DFT results

TaWMo₂ (P4/mmm, No. 123) was studied in HSE06, where its electronic DOS in a window of about ±0.2 eV centered on the Fermi energy equals 0.377 states/eV per atom and its mean magnitude of the group velocity on the Fermi surface equals 8.023 10⁵ m/s.

A (110)-oriented film of YScCu (thickness: approx. 12 Å, indexing: ordered cell) was studied in HSE06, where its electronic DOS in a window of about ±0.2 eV centered on the Fermi energy equals 0.980 states/eV per atom.

Within r²SCAN, Hf₂ZrTiN₄ (C2/m, No. 12) is found to have an electronic DOS in a window of about ±0.2 eV centered on the Fermi energy of 0.363 states/eV per atom.

The (0001) facet of Sc₃S₂ (R3̄c, No. 167) (5.8 Å slab) was studied in r2SCAN+D3(BJ), where its electronic DOS in a window of about ±0.2 eV centered on the Fermi energy equals 1.029 states/eV per atom.

The (100) facet of TiRhPtAu (I4̄m2, No. 119) (7.9 Å slab) was studied in PBEsol, where its electronic DOS in a window of about ±0.2 eV centered on the Fermi energy equals 0.751 states/eV per atom.

The (110) facet of Co₇Ga₃ (C2/m, No. 12) (7.6 Å slab) was studied in HSE06, where its electronic DOS in a window of about ±0.2 eV centered on the Fermi energy equals 0.206 states/eV per atom, its spin polarisation in the vicinity of the Fermi level equals 23.80 % and its highest spin moment of any atom equals 2.142 μ_B.

The (010) facet of BaCaZn (C2/m, No. 12) (8.9 Å slab) was studied in LDA, where its electronic DOS in a window of about ±0.2 eV centered on the Fermi energy equals 0.901 states/eV per atom.

The (101̄0) facet of ZrNi₃Ge₂ (P6₃/mmc, No. 194) (10.3 Å slab) was studied in MS-PBEl, where its electronic DOS in a window of about ±0.2 eV centered on the Fermi energy equals 0.707 states/eV per atom.

PtAu (Cmmm) was studied in LDA, where its electronic DOS in a window of about ±0.2 eV centered on the Fermi energy equals 0.567 states/eV per atom and its mean magnitude of the group velocity on the Fermi surface equals 6.879 10⁵ m/s.

Within LDA, the (110) facet of Y₂RuNi (P4/mmm, No. 123) (9.5 Å slab) (remark: doubtful) is found to have an electronic DOS in a window of about ±0.2 eV centered on the Fermi energy of 0.798 states/eV per atom.

Within BLYP, a (001)-oriented film of vanadium tetraphosphide (around 8 angstroms thick, outermost phosphorus swapped out for antimony) (remark: doubtful: this method may have relaxed the cell to another structure than the given one) is found to have an electronic DOS in a window of about ±0.2 eV centered on the Fermi energy of 0.560 states/eV per atom.

Within r2SCAN+SOC, the (010) facet of AgCu₅ (Cmmm, No. 65) (10.9 Å slab) (remark: doubtful) is found to have an electronic DOS in a window of about ±0.2 eV centered on the Fermi energy of 0.265 states/eV per atom.

The (010) facet of Y₆PSe₃S₂ (C2/m, No. 12) (17.7 Å slab) was studied in r²SCAN, where its electronic DOS in a window of about ±0.2 eV centered on the Fermi energy equals 0.421 states/eV per atom.

Within r²SCAN, the (0001) facet of C40 niobium disilicide (11.0 Å slab) is found to have an electronic DOS in a window of about ±0.2 eV centered on the Fermi energy of 0.714 states/eV per atom.

The (110) facet of MgRh₂Al (P4/mmm, No. 123) (10.6 Å slab) was studied in r²SCAN, where its electronic DOS in a window of about ±0.2 eV centered on the Fermi energy equals 0.362 states/eV per atom.

The (101) surface of HfMoSi4 (P4/mmm) (12.0 Å film) was studied in r²SCAN, where its electronic DOS in a window of about ±0.2 eV centered on the Fermi energy equals 0.428 states/eV per atom.